Zn4Ta2O9 in P-3c1 / r2SCAN shifted to the HSE06 gap / static refractive index n(0): 2.05 / high-frequency relative permittivity: 4.19 / n at 589 nm: 2.09 / birefringence in the long-wavelength limit: 0.089 / optical anisotropy Δn (589 nm): 0.097 / Abbe no.: 38
Cs2CoF6 in Fm-3m / r2SCAN+U shifted to the HSE06 gap / static refractive index n(0): 1.57 / high-frequency relative permittivity: 2.47 / n at 589 nm: 1.60 / Abbe no.: 31 / direct absorption onset at α = 1 μm⁻¹: 4.54 eV / calculated absorption onset relative to the band gap: 0.72 eV